Calculations on triclinic C16H15NO3S2 [P-1, no. 2] with r2SCAN+rVV10 yield a distance to the next valence band of 0.03 eV.
With r2SCAN+rVV10, we obtain for monoclinic Br8Ga2Pt [C2/m, no. 12] a distance to the next valence band of 0.00 eV.
With DFT (r2SCAN), we obtain for Rb2KTlF6 [C2/m] a distance to the next valence band of 0.00 eV.
Calculations on monoclinic BaGaLiN2 [C2/m, no. 12] with DFT (r2SCAN) yield a distance to the next valence band of 0.00 eV.
Calculations on triclinic C13H19N3S2 [P-1, no. 2] with r2SCAN+rVV10 yield a distance to the next valence band of 0.01 eV.
With r2SCAN+rVV10, we obtain for Cs2AuBr [P4/mmm] a distance to the next valence band of 1.33 eV.
With DFT (r2SCAN), we obtain for Sr2MgMoO6 [I4/m] a distance to the next valence band of 0.00 eV.
With r2SCAN+rVV10, we obtain for monoclinic C15H12S8 [P21/c, no. 14] a distance to the next valence band of 0.08 eV.
Calculations on monoclinic AgO6ScSi2 [C2/c, no. 15] with DFT (r2SCAN) yield a distance to the next valence band of 0.00 eV.
With DFT (r2SCAN), we obtain for rhombohedral BO3Y [R-3c, no. 167] a distance to the next valence band of 0.18 eV.
Calculations on K2PbGeBr6 [R3] with r2SCAN+rVV10 yield a distance to the next valence band of 1.48 eV.
Calculations on triclinic C22H20N2O8 [P-1, no. 2] with r2SCAN+rVV10 yield a distance to the next valence band of 0.21 eV.
With r2SCAN+rVV10, we obtain for triclinic C10H15ClN4OSZn [P-1, no. 2] a distance to the next valence band of 0.16 eV.
Calculations on triclinic C13H9Cl2N5 [P-1, no. 2] with r2SCAN+rVV10 yield a distance to the next valence band of 0.09 eV.
Calculations on C3H9N3O3 [P-1] with r2SCAN+rVV10 yield a distance to the next valence band of 0.00 eV.
Calculations on Ruddlesden–Popper Li2Nb2O7Sr [I4/mmm, no. 139] with DFT (r2SCAN) yield a distance to the next valence band of 0.00 eV.
Calculations on LaBiGeO5 [Pbca] with DFT (r2SCAN) yield a distance to the next valence band of 0.00 eV.
Calculations on triclinic AsF5Pb [P1, no. 1] with DFT (r2SCAN) yield a distance to the next valence band of 0.45 eV.
Calculations on trigonal ClIrSe [P3m1, no. 156] with r2SCAN+rVV10 yield a distance to the next valence band of 0.83 eV.
With DFT (r2SCAN), we obtain for cubic ye'elimite (Al6Ca4O16S) a distance to the next valence band of 0.17 eV.
With DFT (r2SCAN), we obtain for tetragonal F4KMgTl [I4mm, no. 107] a distance to the next valence band of 1.80 eV.
With r2SCAN+rVV10, we obtain for triclinic C18H17BrO4 [P-1, no. 2] a distance to the next valence band of 0.00 eV.
With r2SCAN+rVV10, we obtain for tetragonal Au2Br8Sr [I422, no. 97] a distance to the next valence band of 0.00 eV.
With r2SCAN+rVV10, we obtain for monoclinic C4H12Cl3CuN2 [C2/c, no. 15] a distance to the next valence band of 0.00 eV.
With r2SCAN+rVV10, we obtain for triclinic C18H16N2O [P-1, no. 2] a distance to the next valence band of 0.16 eV.
With DFT (r2SCAN), we obtain for rhombohedral BBr2O3RbZn2 [R32, no. 155] a distance to the next valence band of 0.22 eV.
Calculations on triclinic C13H13BrN2O4 [P-1, no. 2] with r2SCAN+rVV10 yield a distance to the next valence band of 0.00 eV.
Calculations on orthorhombic ordered K0.75Na0.25Se [Immm, no. 71] with r2SCAN+rVV10 yield a distance to the next valence band of 0.06 eV.
With DFT (r2SCAN), we obtain for orthorhombic B3KO9Sr4 [Ama2, no. 40] a distance to the next valence band of 0.00 eV.
Calculations on rosenhahnite (Ca3H2O10Si3) with DFT (r2SCAN) yield a distance to the next valence band of 0.11 eV.
Calculations on monoclinic O6Rb2Sr2U [C2/m, no. 12] with DFT (r2SCAN) yield a distance to the next valence band of 0.00 eV.
With r2SCAN+rVV10, we obtain for C18H20O8P2Pb [C2] a distance to the next valence band of 0.00 eV.